{"compound": "monoclinic WMo3S4Te4", "space_group": "Pm, No. 6", "system": "ε_biax = +1.5% in the (001) plane", "method": "rev-vdW-DF2", "hole mass (harmonic mean over directions) [m_e]": 1.056, "energy relative to the unstrained cell [meV/atom]": 5.652, "mean in-plane stress, positive in tension [GPa]": 2.826}
{"compound": "CSi4", "space_group": "Cm", "method": "GFN1-xTB (tight binding)", "volume [Å³/atom]": 17}